reaction Ru(CH2CHCHCH2)(PhEt)* → Ru(CH2CHCCH2)(PhEt)* + H* on Ru(10-15) precovered with 5.9 O per nm², 1.69 nm² cell, PhEt: ethylbenzene; rev-vdW-DF2 (remark: this method missed its lab check on clean surfaces' barriers; the layer rearranges into a higher form than its reference, and a lower one may exist; the search may have missed a lower arrangement of the layer; it binds differently on the clean surface); energy of the transition state less that on the clean surface, both relative to the gas: 1.70 eV
reaction Rh(Me-amd)(CO)2* → Rh(Me-amd)(CO)* + CO* on Rh(111) precovered with 5.1 C2H5 per nm², 1.57 nm² cell, Me-amd: N,N'-dimethylacetamidinate; RPBE//rev-vdW-DF2; energy of the transition state less that on the clean surface, both relative to the gas: 2.39 eV
cleavage reaction H₂O₂(a) → 2 OH(a) on the CO-covered Ir(111) facet (7.8 CO per square nanometre), 1.03 nm² cell; optB88-vdW//rev-vdW-DF2 (remark: the same calculation in rev-vdW-DF2 missed its lab check on clean surfaces' barriers; the layer rearranges into a higher form than its reference, and a lower one may exist; it binds differently on the clean surface); energy of the transition state less that on the clean surface, both relative to the gas: 0.24 eV
reaction AlH3(N(CH3)3)* → AlH3* + N(CH3)3* on Mo(110) precovered with 2.3 (Cp) per nm², 1.75 nm² cell; optB88-vdW//rev-vdW-DF2 (remark: the same calculation in rev-vdW-DF2 missed its lab check on clean surfaces' barriers; the clean surface was searched harder than the layer; the clean surface's cell may differ in width); energy of the transition state less that on the clean surface, both relative to the gas: -0.25 eV